Simulation summary

BH2OC(CF3)(CHC(CF3)(O)) adsorbed on Ru(0001) was studied in RPBE//rev-vdW-DF2 (remark: the same calculation in rev-vdW-DF2 missed its lab check on binding energies), where its ΔG of adsorption at 200 °C and a pressure of 10 Pa, harmonic adsorbate model equals 0.55 eV, its ΔG of adsorption at 300 °C and a pressure of 10 Pa, harmonic adsorbate model equals 0.86 eV and its ΔG of adsorption at 400 °C and a pressure of 10 Pa, harmonic adsorbate model equals 1.17 eV.

CH3NH2 on a NiSi(010) surface terminated by both Ni and Si atoms (indexed with b < a < c) was studied in optB88-vdW//rev-vdW-DF2 (remark: the same calculation in rev-vdW-DF2 missed its lab check on binding energies), where its ΔG of adsorption at 200 °C and a pressure of 10 Pa, harmonic adsorbate model equals -0.13 eV, its ΔG of adsorption at 300 °C and a pressure of 10 Pa, harmonic adsorbate model equals 0.12 eV and its ΔG of adsorption at 400 °C and a pressure of 10 Pa, harmonic adsorbate model equals 0.37 eV.

Within RPBE//rev-vdW-DF2, Al(N(CH3)2)2Br adsorbed on Al-terminated γ-TiAl(110) (remark: the same calculation in rev-vdW-DF2 missed its lab check on binding energies) is found to have a ΔG of adsorption at 200 °C and a pressure of 10 Pa, harmonic adsorbate model of 0.19 eV, a ΔG of adsorption at 300 °C and a pressure of 10 Pa, harmonic adsorbate model of 0.52 eV and a ΔG of adsorption at 400 °C and a pressure of 10 Pa, harmonic adsorbate model of 0.83 eV.

Within r2SCAN+rVV10//rev-vdW-DF2, CH3CH2CH2CH3 adsorbed on W(110) (remark: the same calculation in rev-vdW-DF2 missed its lab check on binding energies) is found to have a ΔG of adsorption at 200 °C and a pressure of 10 Pa, harmonic adsorbate model of 0.52 eV, a ΔG of adsorption at 300 °C and a pressure of 10 Pa, harmonic adsorbate model of 0.76 eV and a ΔG of adsorption at 400 °C and a pressure of 10 Pa, harmonic adsorbate model of 0.98 eV.

Al(Me-amd)I2 adsorbed on Al/Ir-terminated IrAl(110) (Me-amd: N,N'-dimethylacetamidinate) was studied in r2SCAN+rVV10//rev-vdW-DF2 (remark: the same calculation in rev-vdW-DF2 missed its lab check on binding energies; an adsorbate has partly split; some starts fell apart, so it may be short-lived), where its ΔG of adsorption at 200 °C and a pressure of 10 Pa, harmonic adsorbate model equals -1.18 eV, its ΔG of adsorption at 300 °C and a pressure of 10 Pa, harmonic adsorbate model equals -0.83 eV and its ΔG of adsorption at 400 °C and a pressure of 10 Pa, harmonic adsorbate model equals -0.48 eV.

CHCCHO adsorbed on Co(0001) was studied in r2SCAN+rVV10//rev-vdW-DF2 (remark: the same calculation in rev-vdW-DF2 missed its lab check on binding energies), where its ΔG of adsorption at 200 °C and a pressure of 10 Pa, harmonic adsorbate model equals -2.30 eV, its ΔG of adsorption at 300 °C and a pressure of 10 Pa, harmonic adsorbate model equals -2.00 eV and its ΔG of adsorption at 400 °C and a pressure of 10 Pa, harmonic adsorbate model equals -1.70 eV.

Within optB88-vdW//rev-vdW-DF2, the MoO2F2 adsorbate on Mo(321) (remark: the same calculation in rev-vdW-DF2 missed its lab check on binding energies; some starts fell apart, so it may be short-lived) is found to have a ΔG of adsorption at 200 °C and a pressure of 10 Pa, harmonic adsorbate model of -3.74 eV, a ΔG of adsorption at 300 °C and a pressure of 10 Pa, harmonic adsorbate model of -3.44 eV and a ΔG of adsorption at 400 °C and a pressure of 10 Pa, harmonic adsorbate model of -3.16 eV.

SiBr4 on the Si-terminated (10-12) surface of NbSi2 was studied in r2SCAN+rVV10//rev-vdW-DF2 (remark: the same calculation in rev-vdW-DF2 missed its lab check on binding energies), where its ΔG of adsorption at 200 °C and a pressure of 10 Pa, harmonic adsorbate model equals 0.76 eV, its ΔG of adsorption at 300 °C and a pressure of 10 Pa, harmonic adsorbate model equals 1.01 eV and its ΔG of adsorption at 400 °C and a pressure of 10 Pa, harmonic adsorbate model equals 1.26 eV.

Within r2SCAN+rVV10//rev-vdW-DF2, HCl on the Al-terminated (100) surface of RuAl (remark: the same calculation in rev-vdW-DF2 missed its lab check on binding energies) is found to have a ΔG of adsorption at 200 °C and a pressure of 10 Pa, harmonic adsorbate model of 0.66 eV, a ΔG of adsorption at 300 °C and a pressure of 10 Pa, harmonic adsorbate model of 0.86 eV and a ΔG of adsorption at 400 °C and a pressure of 10 Pa, harmonic adsorbate model of 1.06 eV.

Within rev-vdW-DF2, adsorbed AlH2(acac) on the mixed Al/Rh-terminated RhAl(110) surface (acac: acetylacetonate) (remark: this method missed its lab check on binding energies) is found to have a ΔG of adsorption at 200 °C and a pressure of 10 Pa, harmonic adsorbate model of -1.83 eV, a ΔG of adsorption at 300 °C and a pressure of 10 Pa, harmonic adsorbate model of -1.55 eV and a ΔG of adsorption at 400 °C and a pressure of 10 Pa, harmonic adsorbate model of -1.28 eV.

MoOCl on Si-terminated tetragonal MoSi2(112) was studied in r2SCAN+rVV10//rev-vdW-DF2 (remark: the same calculation in rev-vdW-DF2 missed its lab check on binding energies), where its ΔG of adsorption at 200 °C and a pressure of 10 Pa, harmonic adsorbate model equals -4.28 eV, its ΔG of adsorption at 300 °C and a pressure of 10 Pa, harmonic adsorbate model equals -3.98 eV and its ΔG of adsorption at 400 °C and a pressure of 10 Pa, harmonic adsorbate model equals -3.69 eV.

Within r2SCAN+rVV10//rev-vdW-DF2, Al(CH3)2F adsorbed on CoAl(110) exposing both Al and Co atoms (remark: the same calculation in rev-vdW-DF2 missed its lab check on binding energies; some starts fell apart, so it may be short-lived; the slab's lower magnetic state isn't used) is found to have a ΔG of adsorption at 200 °C and a pressure of 10 Pa, harmonic adsorbate model of -0.06 eV, a ΔG of adsorption at 300 °C and a pressure of 10 Pa, harmonic adsorbate model of 0.21 eV and a ΔG of adsorption at 400 °C and a pressure of 10 Pa, harmonic adsorbate model of 0.47 eV.

Within optB88-vdW//rev-vdW-DF2, CH3 on the Si-terminated C49-TiSi2(021) surface (a < c < b) (remark: the same calculation in rev-vdW-DF2 missed its lab check on binding energies) is found to have a ΔG of adsorption at 200 °C and a pressure of 10 Pa, harmonic adsorbate model of -1.38 eV, a ΔG of adsorption at 300 °C and a pressure of 10 Pa, harmonic adsorbate model of -1.13 eV and a ΔG of adsorption at 400 °C and a pressure of 10 Pa, harmonic adsorbate model of -0.89 eV.

the cyclic surface species cyclo[C(CH2CH3)(SiH3)CHCHCHCH] on the mixed cobalt/silicon-terminated CoSi2(110) face was studied in rev-vdW-DF2 (remark: this method missed its lab check on binding energies), where its ΔG of adsorption at 200 °C and a pressure of 10 Pa, harmonic adsorbate model equals -0.14 eV, its ΔG of adsorption at 300 °C and a pressure of 10 Pa, harmonic adsorbate model equals 0.17 eV and its ΔG of adsorption at 400 °C and a pressure of 10 Pa, harmonic adsorbate model equals 0.47 eV.

the CH3CH2I adsorbate on Cu(111) was studied in optB88-vdW//rev-vdW-DF2 (remark: the same calculation in rev-vdW-DF2 missed its lab check on binding energies), where its ΔG of adsorption at 200 °C and a pressure of 10 Pa, harmonic adsorbate model equals 0.48 eV, its ΔG of adsorption at 300 °C and a pressure of 10 Pa, harmonic adsorbate model equals 0.72 eV and its ΔG of adsorption at 400 °C and a pressure of 10 Pa, harmonic adsorbate model equals 0.95 eV.

SiHF3 on the Si-terminated (110) surface of Mo3Si was studied in r2SCAN+rVV10//rev-vdW-DF2 (remark: the same calculation in rev-vdW-DF2 missed its lab check on binding energies), where its ΔG of adsorption at 200 °C and a pressure of 10 Pa, harmonic adsorbate model equals 0.29 eV, its ΔG of adsorption at 300 °C and a pressure of 10 Pa, harmonic adsorbate model equals 0.54 eV and its ΔG of adsorption at 400 °C and a pressure of 10 Pa, harmonic adsorbate model equals 0.79 eV.

AlH2(CH3) adsorbed on Al-terminated Al3Ta(110) was studied in rev-vdW-DF2 (remark: this method missed its lab check on binding energies), where its ΔG of adsorption at 200 °C and a pressure of 10 Pa, harmonic adsorbate model equals -0.82 eV, its ΔG of adsorption at 300 °C and a pressure of 10 Pa, harmonic adsorbate model equals -0.55 eV and its ΔG of adsorption at 400 °C and a pressure of 10 Pa, harmonic adsorbate model equals -0.28 eV.

Within RPBE//rev-vdW-DF2, AlH2(dmap) adsorbed on Al-terminated θ-CuAl2(001) (dmap: 1-dimethylamino-2-propoxide) (remark: the same calculation in rev-vdW-DF2 missed its lab check on binding energies) is found to have a ΔG of adsorption at 200 °C and a pressure of 10 Pa, harmonic adsorbate model of 0.33 eV, a ΔG of adsorption at 300 °C and a pressure of 10 Pa, harmonic adsorbate model of 0.63 eV and a ΔG of adsorption at 400 °C and a pressure of 10 Pa, harmonic adsorbate model of 0.92 eV.

Within rev-vdW-DF2, CpH adsorbed on Al-terminated Al3Ti(110) (remark: this method missed its lab check on binding energies) is found to have a ΔG of adsorption at 200 °C and a pressure of 10 Pa, harmonic adsorbate model of 0.46 eV, a ΔG of adsorption at 300 °C and a pressure of 10 Pa, harmonic adsorbate model of 0.72 eV and a ΔG of adsorption at 400 °C and a pressure of 10 Pa, harmonic adsorbate model of 0.98 eV.

adsorbed Si3H8 on the Ru/Si-terminated (110) surface of CsCl-type RuSi was studied in r2SCAN+rVV10//rev-vdW-DF2 (remark: the same calculation in rev-vdW-DF2 missed its lab check on binding energies; an adsorbate has partly split), where its ΔG of adsorption at 200 °C and a pressure of 10 Pa, harmonic adsorbate model equals -2.72 eV, its ΔG of adsorption at 300 °C and a pressure of 10 Pa, harmonic adsorbate model equals -2.40 eV and its ΔG of adsorption at 400 °C and a pressure of 10 Pa, harmonic adsorbate model equals -2.09 eV.

TiI4 adsorbed on TiN(100) exposing both N and Ti atoms was studied in optB88-vdW//rev-vdW-DF2 (remark: the same calculation in rev-vdW-DF2 missed its lab check on binding energies; an adsorbed state has a lower form, perhaps behind a barrier), where its ΔG of adsorption at 200 °C and a pressure of 10 Pa, harmonic adsorbate model equals -0.83 eV, its ΔG of adsorption at 300 °C and a pressure of 10 Pa, harmonic adsorbate model equals -0.56 eV and its ΔG of adsorption at 400 °C and a pressure of 10 Pa, harmonic adsorbate model equals -0.30 eV.

Within rev-vdW-DF2, CH2NH adsorbed on CoSi(100) exposing both Co and Si atoms (remark: this method missed its lab check on binding energies) is found to have a ΔG of adsorption at 200 °C and a pressure of 10 Pa, harmonic adsorbate model of -0.61 eV, a ΔG of adsorption at 300 °C and a pressure of 10 Pa, harmonic adsorbate model of -0.34 eV and a ΔG of adsorption at 400 °C and a pressure of 10 Pa, harmonic adsorbate model of -0.07 eV.

Within optB88-vdW//rev-vdW-DF2, SiH3I on the silicon-terminated PtSi(011) surface, Miller index referred to axes b < a < c (remark: the same calculation in rev-vdW-DF2 missed its lab check on binding energies) is found to have a ΔG of adsorption at 200 °C and a pressure of 10 Pa, harmonic adsorbate model of 0.62 eV, a ΔG of adsorption at 300 °C and a pressure of 10 Pa, harmonic adsorbate model of 0.85 eV and a ΔG of adsorption at 400 °C and a pressure of 10 Pa, harmonic adsorbate model of 1.07 eV.

Within rev-vdW-DF2, cyclo[CH2CH2CH2CH2CH2]/IrSi(011), Si-terminated (axes b < a < c) (remark: this method missed its lab check on binding energies) is found to have a ΔG of adsorption at 200 °C and a pressure of 10 Pa, harmonic adsorbate model of 0.66 eV, a ΔG of adsorption at 300 °C and a pressure of 10 Pa, harmonic adsorbate model of 0.90 eV and a ΔG of adsorption at 400 °C and a pressure of 10 Pa, harmonic adsorbate model of 1.13 eV.

Within rev-vdW-DF2, Ni(tmeda)Cl2 adsorbed on Ni(111) (tmeda: tetramethylethylenediamine) (remark: this method missed its lab check on binding energies; some starts fell apart, so it may be short-lived) is found to have a ΔG of adsorption at 200 °C and a pressure of 10 Pa, harmonic adsorbate model of -0.94 eV, a ΔG of adsorption at 300 °C and a pressure of 10 Pa, harmonic adsorbate model of -0.69 eV and a ΔG of adsorption at 400 °C and a pressure of 10 Pa, harmonic adsorbate model of -0.43 eV.

C6H6 on Si-terminated tetragonal WSi2(112) was studied in optB88-vdW//rev-vdW-DF2 (remark: the same calculation in rev-vdW-DF2 missed its lab check on binding energies), where its ΔG of adsorption at 200 °C and a pressure of 10 Pa, harmonic adsorbate model equals 0.30 eV, its ΔG of adsorption at 300 °C and a pressure of 10 Pa, harmonic adsorbate model equals 0.56 eV and its ΔG of adsorption at 400 °C and a pressure of 10 Pa, harmonic adsorbate model equals 0.82 eV.

the N2 adsorbate on Rh(211) was studied in RPBE//rev-vdW-DF2 (remark: the same calculation in rev-vdW-DF2 missed its lab check on binding energies), where its ΔG of adsorption at 200 °C and a pressure of 10 Pa, harmonic adsorbate model equals 0.60 eV, its ΔG of adsorption at 300 °C and a pressure of 10 Pa, harmonic adsorbate model equals 0.81 eV and its ΔG of adsorption at 400 °C and a pressure of 10 Pa, harmonic adsorbate model equals 1.02 eV.

atomic I adsorbed on Si-terminated MnP-type RhSi(011) (axes b < a < c) was studied in r2SCAN+rVV10//rev-vdW-DF2 (remark: the same calculation in rev-vdW-DF2 missed its lab check on binding energies), where its ΔG of adsorption at 200 °C and a pressure of 10 Pa, harmonic adsorbate model equals -1.61 eV, its ΔG of adsorption at 300 °C and a pressure of 10 Pa, harmonic adsorbate model equals -1.40 eV and its ΔG of adsorption at 400 °C and a pressure of 10 Pa, harmonic adsorbate model equals -1.20 eV.

CH3C(CH2)CH3 adsorbed on Mo/N-terminated β-Mo2N(001) was studied in r2SCAN+rVV10//rev-vdW-DF2 (remark: the same calculation in rev-vdW-DF2 missed its lab check on binding energies), where its ΔG of adsorption at 200 °C and a pressure of 10 Pa, harmonic adsorbate model equals -0.40 eV, its ΔG of adsorption at 300 °C and a pressure of 10 Pa, harmonic adsorbate model equals -0.13 eV and its ΔG of adsorption at 400 °C and a pressure of 10 Pa, harmonic adsorbate model equals 0.14 eV.

Al(dmap)(CH3)2 adsorbed on Al/Ni-terminated NiAl(110) (dmap: 1-dimethylamino-2-propoxide) was studied in rev-vdW-DF2 (remark: this method missed its lab check on binding energies), where its ΔG of adsorption at 200 °C and a pressure of 10 Pa, harmonic adsorbate model equals 0.00 eV, its ΔG of adsorption at 300 °C and a pressure of 10 Pa, harmonic adsorbate model equals 0.29 eV and its ΔG of adsorption at 400 °C and a pressure of 10 Pa, harmonic adsorbate model equals 0.58 eV.

Ni(Me-amd)2 adsorbed on Ni-terminated δ-Ni2Si(100) (axes b < a < c) (Me-amd: N,N'-dimethylacetamidinate) was studied in rev-vdW-DF2 (remark: this method missed its lab check on binding energies), where its ΔG of adsorption at 200 °C and a pressure of 10 Pa, harmonic adsorbate model equals -2.60 eV, its ΔG of adsorption at 300 °C and a pressure of 10 Pa, harmonic adsorbate model equals -2.25 eV and its ΔG of adsorption at 400 °C and a pressure of 10 Pa, harmonic adsorbate model equals -1.90 eV.